We ran r²SCAN on r²SCAN+rVV10 geometries on a surface W atom (bonded to 10 W, and to W of the adsorbate; level with the adsorbate-free surface's top heavy atom) beside reacted WCl5 (split into Cl3W (on W) and 2 × Cl (on W)) on W(110) (clean surface) (coverage 0.88 × 10¹⁴ cm⁻²) (remark: other products may be lower) and found that its net Bader charge of the tungsten atom in the ground state is 0.09 e and its final-state partial charge on W from Bader analysis, including the charge of the core hole is -0.56 e.
When the reaction N-H* + WCl5 → N-WCl4* + HCl at a full inhibitor layer of acetic acid (bound by AcOH + NH2* → C2H3O2* + NH3; 4.3 per nm²), less one molecule per cell, on NH$_2$/NH-terminated amorphous Si$_3$N$_4$ (4.3 NH$_2$/nm², 4.3 NH/nm²) (cell footprint 1.16 nm²) is calculated with optB88-vdW//r²SCAN+rVV10 (remark: not checked against measurements; an unconfirmed saddle; its edge-sharing tetrahedra may be unusually reactive; one patch of a glass that a learned potential made; the slab has a lower form), the TS energy relative to separated reactants is 0.13 eV, the activation energy E$_a$ referenced to the adsorbed state is 1.46 eV and the ΔE$_{TS}$, inhibited minus uninhibited surface, each at its best site is 1.62 eV.
When the model's 17 O atoms bonded to two Si in the amorphous HfSiO4 in a stack of HfSiO4 on Si(001) is calculated with PBEsol on HSE06 geometries (remark: atoms' shifts narrowly missed their lab check; one small model of the interface), the mean initial-state O 1s core-level shift (CLS), referenced to the average BE inside the a-HfSiO$_4$ is 0.22 eV, the minimum initial-state O 1s core-level shift relative to the mean line inside the amorphous HfSiO$_4$ is -0.39 eV and the O 1s ΔBE_max (initial state, vs. a-HfSiO$_4$ interior mean) is 0.71 eV.
When $\mathrm{N_{O}}$ in monoclinic Ga$_2$O$_3$ (3-fold O site (2 tetrahedral Ga neighbors), q = 0, 1 unpaired e⁻, defect density 1e20 cm^-3) is calculated with r²SCAN + T-matrix and Boltzmann transport (remark: this method missed its lab check; leaves out scattering by the defect's spin or reorientation; the longest shear waves are probably too slow), the average mass-only phonon-defect scattering rate at 1 THz is 6e-05 ns⁻¹.
When a regular Sn-Al bond near the interface of amorphous Al2O3 on SnO(001) (0.7 Å into the SnO from interface 1) is calculated with r²SCAN+rVV10 (remark: one site in one model; shallow levels aren't counted), the charge state with the lowest formation energy at every Fermi level in the SnO gap is 0.00 e.
When a Ga atom (bonded to 5 O; 3.90 Å from the defect) at an O vacancy holding one H (charge -1; as H on metal; the missing O was bonded to 3 In; nearest metals Ga at 1.6 Å, In at 2.1 Å, In at 2.1 Å, In at 2.2 Å and In at 3.9 Å) in amorphous In-Ga-Zn oxide (In:Ga:Zn = 10:1:1) is calculated with HSE06 on r²SCAN geometries (remark: such values missed their lab check; a learned potential made the glass; it may ionize in a larger cell; metals trap two of the electrons, and in HSE06 such forms are almost never as stable as charge +1), the ⁷¹Ga quadrupolar coupling constant C_Q is -23.6 MHz.
We ran B2GP-PLYP-D3(BJ)//ωB97X-D3(BJ) on gaseous Zr(NEtMe) (name: (ethylmethylamido)zirconium) (remark: a ground state's spin is unsure) and found that its quartet–doublet electronic energy gap (E$_Q$ − E$_D$) is 0.30 eV.
We ran scalar-relativistic PBE0 on a single gas-phase pair of neutral Cu and Nb atoms (lowest-energy state found, with respect to the isolated atoms) (remark: not checked against measurements) and found that its V(r = 0.3 Å) is 7671.8 eV, its V(r = 0.35 Å) is 5147.7 eV, its V(r = 0.4 Å) is 3581.5 eV, its V(r = 0.45 Å) is 2546.8 eV, its V(r = 0.5 Å) is 1864.2 eV and its V(r = 0.6 Å) is 1025.2 eV.
We ran harmonic transition-state theory on rev-vdW-DF2 on the adsorbed-state conversion of Ti(NH$_3$)I into Ti(NH$_2$)(HI) on (100)-oriented TiN with nitrogen/titanium surface termination (remark: this method missed its lab check on barriers; the barrier may be too low, as DFT didn't follow the whole path) and found that its log10 k$_{fwd}$ (s⁻¹) at 200 °C is -8.4, its log10 k$_{fwd}$ (s⁻¹) at 300 °C is -4.5, its log10 k$_{fwd}$ (s⁻¹) at 400 °C is -1.8 and its common logarithm of the rate constant of the back reaction in s⁻¹ at 300 °C is 5.1.
When RuO(OH)* + H* → RuO* + H$_2$O* on Ru(10$\bar{1}$5) is calculated with r²SCAN+rVV10//rev-vdW-DF2 (remark: the same calculation in rev-vdW-DF2 missed its lab check), the activation energy E$_a$ (reference: reactants adsorbed separately) is 1.66 eV.
We ran r²SCAN on Nb on Mo's site at the coherent twin boundary on (112) in Mo [Im-3m] (remark: not checked against measurements) and found that its segregation energy at the site closest to the fault plane (negative = bound) is 0.025 eV.
We ran r²SCAN on an O atom (bonded to 1 In and 2 Ga; to 1 In, 2 Ga and 1 Zn without the defect; 3.87 Å from the defect) at interstitial H (charge -1; as a hydroxyl; nearest metals Zn at 2.4 Å, Ga at 2.5 Å, Ga at 2.5 Å, In at 2.7 Å and Zn at 3.2 Å) in am-InGaZnO$_4$ (remark: not checked against measurements; a learned potential made the glass; metals trap two of the electrons, and in HSE06 such forms are almost never as stable as charge +1; includes a lasting rearrangement of the glass; without the cell's charged background, about 0.2 eV higher per unit of positive charge; with the core hole its sign may differ) and found that its O 1s binding energy shift in the initial-state approximation, relative to the O mean in the pristine film is 0.24 eV and its O 1s binding energy shift in the initial-state approximation, relative to the same atom without the defect is 0.31 eV.